{"compound": "Sc2NiAg", "space_group": "P4/mmm", "method": "r2SCAN meta-GGA", "electrons per atom (filled shells, Sc 3d)": 1.9, "band centre from the Fermi level (filled shells, Sc 3d) [eV]": -1.86, "electrons per atom (filled shells, Ni 3d)": 8.9, "band centre from the Fermi level (filled shells, Ni 3d) [eV]": -1.81, "electrons per atom (filled shells, Ag 4d)": 9.7, "band centre from the Fermi level (filled shells, Ag 4d) [eV]": -5.72}
{"compound": "Tl2CeI6", "space_group": "#148", "method": "r2SCAN+rVV10", "shear modulus [GPa]": 4.1, "Young's modulus [GPa]": 11.1, "Poisson ratio": 0.35, "density [g/cm³]": 5.61, "hydrostatic bulk modulus [GPa]": 12.2, "universal anisotropy index": 1.5}
{"compound": "Ba4GeSi", "space_group": "R-3m", "method": "r2SCAN shifted to the HSE06 gap", "calculated onset above band gap [eV]": 0.01, "onset of direct absorption at 10 per μm [eV]": 0.70, "direct absorption at 589 nm [per μm]": 42, "efficiency of an ideal solar cell 0.5 μm thick by direct absorption [%]": 8.2}
{"compound": "Mg8Sn4Bi", "space_group": "#221", "method": "r2SCAN meta-GGA", "energy of formation [eV per atom]": -0.13}
{"compound": "AgPF6", "space_group": "#148", "method": "r2SCAN meta-GGA", "mean Bader basin volume (Ag) [Å³]": 20.1, "mean Bader basin volume (P) [Å³]": 2.1, "mean Bader basin volume (F) [Å³]": 13.4}
{"compound": "LaNi2Ga2", "space_group": "P4/nmm", "method": "r2SCAN meta-GGA", "remark": "elastically unstable", "density [g/cm³]": 7.58}
{"compound": "C6H10Br4FeN2", "space_group": "#11", "method": "r2SCAN+rVV10", "distance to the next valence band of its spin [eV]": 0.00}
{"compound": "Ge4SiS6", "space_group": "#9", "method": "r2SCAN+rVV10", "elastic constant (C11) [GPa]": 25.2, "elastic constant (C12) [GPa]": 8.4, "elastic constant (C13) [GPa]": 11.1, "elastic constant (C22) [GPa]": 48.1, "elastic constant (C23) [GPa]": 17.0, "elastic constant (C33) [GPa]": 37.9}